Simulation summary

Q: What does HSE06+D3(BJ)//r2SCAN+rVV10 give for W_6 supported on non-terminated Si(100) with a p(2×2) buckled-dimer structure (most stable configuration found, no reaction with the surface) (remark: the same calculation in r2SCAN+rVV10 missed its lab check; may include a change of the surface itself; an atom lies within the surface; rests on an intact structure that is metastable against reacting with the surface; the program warned about an electronic state)?
A: The E_b/n relative to isolated adatoms (positive = attractive) is 1.11 eV.

Task: estimate the r2SCAN+rVV10 result for the band of the Ru-N stretch of NH2 bonded to N and Ru (mixed with the skeletal bend at NH bonded to N and two Ru; one mode per cell) at the reacting site after the step N2H4 → NHNH2* + H* (N2H4 dissociates at a bond to H) on bare ruthenium (0001) substrate (A_cell = 1.0 nm²) (remark: such values missed their lab check in r2SCAN+rVV10; the product may have lower forms).
Answer: ν̃_harm 412 1/cm and vibrational wavenumber in the harmonic approximation with hydrogen exchanged for deuterium 383 1/cm

Task: estimate the PBE0-D3(BJ)//ωB97X-D3(BJ) result for the dissociation of an isolated BH2F molecule into BH2 and F⁻ upon capture of a free electron (remark: not checked against measurements).
Answer: thermodynamic threshold (T = 0 K) 3.89 eV

Task: estimate the r2SCAN+rVV10 result for the reaction O-H* + Hf(NEtMe)4 → O-Hf(NEtMe)3* + HNEtMe (first ligand exchange) on hydroxylated monoclinic HfO2(-111), with 2.3 terminal OH and 2.3 bridging OH per nm² (1.31 nm² cell) (remark: not checked against measurements).
Answer: adsorption energy of the reactant before it reacts (negative values mean binding) -2.64 eV, reaction energy after desorption of the gaseous product, relative to the separated reactants -3.30 eV, reaction energy at the most stable site found, from separated reactants to separated products -3.36 eV and energy of the adsorbed products relative to the separated reactants, before desorption -3.24 eV

Task: estimate the harmonic transition-state theory on rev-vdW-DF2 result for CH3CCHCCH2(ads) → CH2CCHCCH2(ads) + H(ads) on NiSi(111) with mixed Ni/Si termination (remark: this method missed its lab check on barriers).
Answer: lg(k_fwd/s⁻¹) at 200 °C 2.8, lg(k_fwd/s⁻¹) at 300 °C 4.5, lg(k_fwd/s⁻¹) at 400 °C 5.7 and log10 k_b (s⁻¹ per site, unit coverages) at 300 °C 3.4

Q: What does r2SCAN+rVV10 give for the reaction O-H* + PH2(tBu) → O-PH2* + isobutane (PH2(tBu) = (tert-butyl)phosphine) on amorphous SiO2 with 4.1 OH per nm² (1.45 nm² cell) (remark: one patch of a glass that a learned potential made; the slab has a lower form)?
A: The newly formed P-O bond length in the product is 1.64 angstrom.

Q: What does scalar-relativistic Hartree-Fock give for an isolated pair of neutral Br and Hf atoms (lowest electronic state found, relative to the separate atoms) (remark: not checked against measurements)?
A: The E_int at R = 0.35 Å is 8635.9 eV, the E_int at R = 0.4 Å is 5873.8 eV, the E_int at R = 0.45 Å is 4136.3 eV, the E_int at R = 0.5 Å is 2979.6 eV, the E_int at R = 0.6 Å is 1566.4 eV and the E_int at R = 0.7 Å is 869.2 eV.

Task: estimate the r²SCAN result for an O atom (bonded to 4 In; 3.85 Å from the defect) at an O vacancy holding one H (charge +1; as H on metal; the missing O was bonded to 3 In; nearest metals In at 2.3 Å, In at 2.7 Å, In at 2.8 Å, In at 2.8 Å and In at 3.6 Å) in In2O3 with an amorphous structure (remark: such values missed their lab check; a learned potential made the glass).
Answer: ¹⁷O quadrupolar coupling constant C_Q 1.64 MHz and quadrupolar asymmetry 0.86

Task: estimate the rev-vdW-DF2 result for the band of the bend of NH bonded to two Si (the higher in wavenumber of 2 such; one mode per cell) at the reacting site before the step N-H* + SiMe2(NMe2)2 → N-SiMe(NMe2)2* + CH4 on β-Si3N4(0001) with 6.0 NH2/nm² and 6.0 NH/nm² (A_cell = 1.5 nm²) (remark: not checked against measurements).
Answer: infrared intensity per cell for polarization perpendicular to the surface 8.3 km/mol

Q: What does r2SCAN-D4//ωB97X-D3(BJ) give for SiH3⁻ formation from gaseous SnH(SiH3) by electron-induced ion-pair dissociation, leaving SnH⁺ (remark: not checked against measurements)?
A: The thermodynamic threshold (T = 0 K) is 8.24 eV.

Q: What does PBE0-D3(BJ) give for gaseous BCl2(iPr-amd) (iPr-amd: N,N'-diisopropylacetamidinato)?
A: The d(B-Cl), centre to ligand is 1.826 angstrom, the shortest B-N distance, centre to ligand is 1.570 angstrom, the d_max(B-N), center to ligand is 1.573 angstrom, the intrinsic atomic orbital charge on the central B is 0.23 e and the net Bader charge on the B center is 2.13 e.

Q: What does ωB97M-V on a saddle from the learned potential OrbMol-v2 give for the gas-phase ligand exchange IrCp(CO)2 + Al(CH3)3 → Ir(CH3)(CO)2 + Al(CH3)2Cp (remark: not checked against measurements; DFT didn't confirm this saddle)?
A: The ΔE_el(separated reactants → TS) for step 2 of 2 on the singlet potential energy surface is 5.6 kJ mol⁻¹.

Q: What does HSE06 on r2SCAN+rVV10 geometries give for La,Ge-codoped polar orthorhombic (Pca2_1) ZrO2 with La on 6.25% and Ge on 3.12% of the cation sites and compensating vacancies on 1.56% of the O sites (unstressed, one Zr29La2GeO63 SQS, uniform polarization inversion, SA-type oxygen displacement across the cation planes, Pbcm structure on the path) (remark: not checked against measurements)?
A: The polarization switching barrier is 157.7 meV per formula unit.

Task: estimate the PBE0-D3(BJ) result for gaseous SnEt4.
Answer: μ 0.03 D, HOMO eigenvalue -7.01 eV, calculated E_gap (HOMO-LUMO) 6.74 eV, ZPVE 681.1 kJ mol⁻¹, S°(298 K) 516 J/(mol K) and calculated harmonic wavenumber of the strongest IR absorption band 3029 1/cm

Q: What does HSE06 on r2SCAN geometries give for an O atom (bonded to 1 In and 2 Ga; 2.84 Å from the defect) at interstitial H (charge +1; as a hydroxyl; nearest metals Ga at 2.5 Å, Zn at 2.5 Å, Ga at 2.7 Å, Ga at 3.4 Å and In at 3.4 Å) in a-InGaZnO4 cooled at a rate of 270 × 10¹² K/s (remark: such values missed their lab check; a learned potential made the glass)?
A: The ¹⁷O quadrupolar coupling constant C_Q is 5.42 MHz.

Task: estimate the LAK on r2SCAN geometries result for an O atom (bonded to 3 In; to 4 In without the defect; 3.30 Å from the defect) at interstitial H (charge +1; as a hydroxyl; nearest metals Zn at 2.5 Å, In at 2.7 Å, In at 2.7 Å, In at 2.7 Å and Zn at 2.9 Å) in amorphous multicomponent oxide with In, Ga and Zn cations in a mole ratio of 2:1:3 (remark: such values missed their lab check; a learned potential made the glass; includes a lasting rearrangement of the glass).
Answer: ¹⁷O quadrupolar coupling constant C_Q 4.47 MHz

Task: estimate the r2SCAN ΔSCF on r2SCAN+rVV10 geometries result for a C atom (bonded to H, C and S, and to Ti of the surface; one of 2 alike) of intact adsorbed thiophene on clean TiN(100) surface (adsorbate coverage of 0.86 per nm²) (remark: its lab check passed, but had no case like this).
Answer: C 1s binding energy (referenced to the Fermi level, calibrated to one measured line) 284.25 eV

Task: estimate the r2SCAN+rVV10//rev-vdW-DF2 result for gaseous Cu2(C7H12N3)2 in the saturated vapor over solid Cu2(C7H12N3)2 (C7H12N3 has SMILES C1CN=C2[N-]CCCN2C1) (molecular crystal in the P21/c structure, primitive cell of 2 formula units) (remark: the same calculation in rev-vdW-DF2 missed its lab check on differences between like compounds; melting and decomposition are ignored; a very soft mode may overstate the entropy and pressure).
Answer: vapour-phase mole fraction at the temperature where the vapour pressure reaches 1 Torr 1

Task: estimate the PBEsol on HSE06 geometries result for the boron–boron complex (B_C–B_C) in 4H-CSi (4H polytype, charge -1, spin 1/2, on the quasi-cubic site of C and the quasi-cubic site of C, about Cs symmetry, nucleus: Si with 3 C at 1.88 to 1.91 Å and 1 B at 1.96 Å, 1.96 Å from the atom with the most spin, mean of 2 alike) (remark: the isotropic part lacks core polarization).
Answer: Si-29 contact hyperfine constant -49.6 MHz and ²⁹Si anisotropic hyperfine parameter b (with A∥ = a + 2b) -10.3 MHz

Task: estimate the transition-state theory on rev-vdW-DF2//r2SCAN+rVV10 result for the reaction O-[C6H15Si]* + MoCl5 → O-MoCl4* + [C6H15Si]Cl at a full inhibitor layer of butyl(dimethylamino)dimethylsilane (bound by SiMe2(nBu)(NMe2) + H* → SiC6H15* + C2H7N; 2.7 per nm²) on amorphous Al2O3 with 7.2 OH per nm² (1.11 nm² cell, gas at 10 Pa) (remark: not checked against measurements; an unconfirmed saddle; one patch of a glass that a learned potential made; the slab has a lower form; with estimated vibrations).
Answer: Arrhenius E_a of the reaction from the adsorbed state at 400 °C 1.80 eV, log10 k_fwd (k_fwd in s⁻¹, adsorbed reactant) at 400 °C -3.2, base-10 logarithm of the reverse rate coefficient in s⁻¹ at 400 °C 4.0 and log10 of the reaction probability per impingement at T = 400 °C -16.5

Task: estimate the binary-encounter-Bethe (BEB) theory on Hartree-Fock orbitals with an ωB97M-V threshold result for gaseous PH3 (name: phosphine) (remark: not checked against measurements).
Answer: total ionisation cross section σ_ion for 100 eV electrons 4.47 Å², total ionisation cross section σ_ion for 200 eV electrons 3.30 Å², total ionisation cross section σ_ion for 500 eV electrons 1.83 Å² and total ionisation cross section σ_ion for 1000 eV electrons 1.08 Å²

Task: estimate the RPA+rSE@PBEsol//r2SCAN+rVV10 result for HfCl4/hydroxylated β-Ga2O3(010) with terminal and bridging OH coverages of 5.8 and 5.8 nm⁻² respectively (molecular adsorbate, areal density 0.73 nm⁻²) (remark: not checked against measurements).
Answer: binding energy to the surface (negative if bound) -2.51 eV

Task: estimate the RPBE on r2SCAN geometries result for copper diffusion by exchange with a vacancy in MoSi2 in I4/mmm, #139 (Mo-site substitutional–vacancy pair, vacancy also on the Mo site) (remark: not checked against measurements; may not be converged with the cell's size).
Answer: solute–vacancy binding energy (positive = attractive) 0.25 eV

Task: estimate the a mean-field microkinetic model on r2SCAN+rVV10//rev-vdW-DF2 (worse than guessing on published processes) result for thermal ALD of Cu on Cu(111) from Cu(dmap)2, then NH3, then H2 (doses: 10 Pa for 2 s then 100 Pa for 10 s then 100 Pa for 10 s, with 5 s purges, dmap: 1-dimethylamino-2-propoxide) (remark: this model missed its lab check; the precursor already loosens a ligand as it lands; the model has no sink for the precursor's carbon, so any that stays limits growth; unlimited, CVD-like growth from an endless supply of gas, with solid C favoured).
Answer: net areal density of Cu atoms added per cycle at 300 °C 82000 atoms/nm² and net areal density of Cu atoms added per cycle at 400 °C 120000 atoms/nm²